Calculated properties

Task: estimate the DFT (r2SCAN) result for Li [Im-3m].
Answer: nearest-neighbour Li–Li distance 3.01 Å

Q: What does DFT (r2SCAN) give for Ca3Cu2Al2 [Pbcm, no. 57]?
A: The Cu–Al nearest-neighbor distance is 2.53 Å, the Ca–Cu nearest-neighbor distance is 2.95 Å and the Ca–Al nearest-neighbor distance is 3.03 Å.

Q: What does DFT (r2SCAN) give for Na2MnScSe4 [P2/m, no. 10]?
A: The Mn–Se nearest-neighbor distance is 2.60 Å, the Sc–Se nearest-neighbor distance is 2.69 Å and the Na–Se nearest-neighbor distance is 2.94 Å.

Task: estimate the r²SCAN+U result for NaCo2AlF8 [P2/m].
Answer: Al–F nearest-neighbor distance 1.80 Å, Co–F nearest-neighbor distance 2.01 Å and Na–F nearest-neighbor distance 2.11 Å

Q: What does r²SCAN+rVV10 give for NaScIn2Br6 [R3]?
A: The Sc–Br nearest-neighbor distance is 2.63 Å, the Na–Br nearest-neighbor distance is 2.85 Å and the In–Br nearest-neighbor distance is 3.27 Å.

Task: estimate the DFT (r2SCAN) result for Hf2Ni4ZnAl [P-3m1, no. 164].
Answer: Ni–Al nearest-neighbor distance 2.43 Å, Ni–Zn nearest-neighbor distance 2.43 Å and Hf–Ni nearest-neighbor distance 2.67 Å

Q: What does r²SCAN+U give for NiCoTeO6 [P4_2nm, no. 102]?
A: The Co–O nearest-neighbor distance is 1.89 Å, the Te–O nearest-neighbor distance is 1.93 Å and the Ni–O nearest-neighbor distance is 1.97 Å.

Task: estimate the r²SCAN+U result for Li3Ni3O3F5 [Cm, no. 8].
Answer: Ni–O nearest-neighbor distance 1.85 Å and Li–F nearest-neighbor distance 1.86 Å

Task: estimate the DFT (r2SCAN) result for Na3SrB5O10 [P-1, no. 2].
Answer: B–O nearest-neighbor distance 1.32 Å, Na–O nearest-neighbor distance 2.24 Å and Sr–O nearest-neighbor distance 2.46 Å

Task: estimate the DFT (r2SCAN) result for Co2MnSe4 [Fd-3m, no. 227].
Answer: Co–Se nearest-neighbor distance 2.40 Å and Mn–Se nearest-neighbor distance 2.47 Å

Task: estimate the r²SCAN+rVV10 result for W2TeSeS2 [P3m1].
Answer: W–S nearest-neighbor distance 2.43 Å, W–Se nearest-neighbor distance 2.53 Å and W–Te nearest-neighbor distance 2.69 Å

Task: estimate the r²SCAN+rVV10 result for FrCdCmTe3 [Cmcm, no. 63].
Answer: Cd–Te nearest-neighbor distance 2.80 Å, Cm–Te nearest-neighbor distance 3.16 Å and Fr–Te nearest-neighbor distance 3.88 Å